{"formula": "hexagonal Mo2Rh3Co3", "sg": "P-6m2, no. 187", "case": "neutral vacant Mo site (Va(Mo)) (site 2 of 2), supercell of 24 atoms", "xc": "r²SCAN", "mean outward displacement of first-shell atoms from the defect site [Å]": -0.036, "maximum host-atom displacement [Å]": 0.069}
{"formula": "rhombohedral TaVMoC2", "sg": "R3m, no. 160", "case": "neutral vacant Mo site (Va(Mo)), supercell of 35 atoms", "xc": "r²SCAN", "mean outward displacement of first-shell atoms from the defect site [Å]": -0.006, "maximum host-atom displacement [Å]": 0.065}
{"formula": "Cd5HgS3Se3", "sg": "P3m1", "case": "neutral S vacancy (site 3 of 3), 36-atom cell", "xc": "r²SCAN", "mean outward displacement of first-shell atoms from the defect site [Å]": -0.357, "maximum host-atom displacement [Å]": 0.837}
{"formula": "orthorhombic Hf3Zr3CN5", "sg": "Pmm2, no. 25", "case": "neutral vacant N site (Va(N)) (site 5 of 5), supercell of 24 atoms", "xc": "r²SCAN", "mean outward displacement of first-shell atoms from the defect site [Å]": 0.046, "maximum host-atom displacement [Å]": 0.095}
{"formula": "monoclinic La3Cu4Zn7", "sg": "C2/m, no. 12", "case": "neutral vacant Cu site (Va(Cu)) (9-fold site), supercell of 28 atoms", "xc": "r²SCAN", "mean outward displacement of first-shell atoms from the defect site [Å]": 0.020, "maximum host-atom displacement [Å]": 0.187}
{"formula": "cubic ZrCu2Zn", "sg": "Fm-3m, no. 225", "case": "neutral vacant Cu site (Va(Cu)), supercell of 32 atoms", "xc": "r²SCAN", "mean outward displacement of first-shell atoms from the defect site [Å]": -0.065, "maximum host-atom displacement [Å]": 0.157}
{"formula": "MnFe14Ge", "sg": "Cmmm", "case": "neutral Fe vacancy (site 6 of 6), 32-atom cell", "xc": "r²SCAN", "remark": "doubtful: the result may have an error that comes from the set-up or the analysis", "mean outward displacement of first-shell atoms from the defect site [Å]": -0.052}
{"formula": "YTiGe", "sg": "I4/mmm", "case": "neutral Ti-on-Y antisite, 30-atom cell", "xc": "r²SCAN", "mean outward displacement of first-shell atoms from the defect site [Å]": -0.050, "maximum host-atom displacement [Å]": 0.086}
{"formula": "orthorhombic TiCuAl6", "sg": "Cmmm, no. 65", "case": "neutral vacant Ti site (Va(Ti)), supercell of 32 atoms", "xc": "r²SCAN", "mean outward displacement of first-shell atoms from the defect site [Å]": -0.019, "maximum host-atom displacement [Å]": 0.072}
{"formula": "tetragonal Ti5MoCu2", "sg": "I4/mmm, no. 139", "case": "neutral vacant Ti site (Va(Ti)) (next to 4 Cu, 2 Mo and 8 Ti), supercell of 32 atoms", "xc": "r²SCAN", "mean outward displacement of first-shell atoms from the defect site [Å]": -0.150, "maximum host-atom displacement [Å]": 0.612}
{"formula": "triclinic Zr2Cu2P3", "sg": "P-1, no. 2", "case": "neutral P-on-Cu antisite (P(Cu)) (4-fold site), supercell of 28 atoms", "xc": "r²SCAN", "mean outward displacement of first-shell atoms from the defect site [Å]": 0.053, "maximum host-atom displacement [Å]": 0.226}
{"formula": "orthorhombic InGa3As4", "sg": "Pmm2, no. 25", "case": "neutral As-on-In antisite (As(In)), supercell of 32 atoms", "xc": "r²SCAN", "mean outward displacement of first-shell atoms from the defect site [Å]": -0.001, "maximum host-atom displacement [Å]": 0.057}